We ran r²SCAN on Pd5Cu2Si in Pbam and found that its DOS(EF) is 0.40 per eV per atom. We ran r2SCAN+rVV10 on Tl3Ag2PaSe6 in C2/m and found that its first-neighbor distance r(Ag–Se) is 2.63 Å, its first-neighbor distance r(Pa–Se) is 2.75 Å and its first-neighbor distance r(Tl–Se) is 3.17 Å. When Y2Co3 in Immm is calculated with r²SCAN, the yttrium 4d occupation number per atom is 2.3, the Y 4d-band center vs. EF (occupied states) is -2.10 eV, the cobalt 3d occupation number per atom is 7.8 and the Co 3d-band center vs. EF (occupied states) is -2.35 eV. When K2SrNpCl8 in P2/m is calculated with r2SCAN+rVV10, the average volume per atom is 28.2 Å^3/atom. When Na2HgPdF6 in P1 is calculated with r²SCAN, the energy above the convex hull is 47 meV atom⁻¹, the crystal binding energy relative to isolated atoms is 3.27 eV atom⁻¹, the volumetric mass density is 5.35 g/cm³ and the heat of formation with spin-orbit effects included is -2.070 eV atom⁻¹. When NaSi2N3 in Cmc2_1 is calculated with r²SCAN, the Na-site Vzz is 0.75 ×10²¹ V/m², the (Vxx − Vyy)/Vzz at the Na site is 0.07, the unsigned quadrupole coupling constant (QCC) of Na is 1.88 MHz, the highest Na NQR frequency is 0.942 MHz, the Si-site Vzz is -3.08 ×10²¹ V/m² and the (Vxx − Vyy)/Vzz at the Si site is 0.14. When La5In4Ga in P4/mmm is calculated with r²SCAN, the first-neighbor distance r(La–Ga) is 3.29 Å and the first-neighbor distance r(La–In) is 3.41 Å. When SmSBr in Pmmn is calculated with r2SCAN+rVV10 shifted to the HSE06 gap, the a-axis refractive index at 589 nm is 2.25, the b-axis refractive index at 589 nm is 2.30 and the refractive index for 589 nm light polarised parallel to the c-axis is 2.14.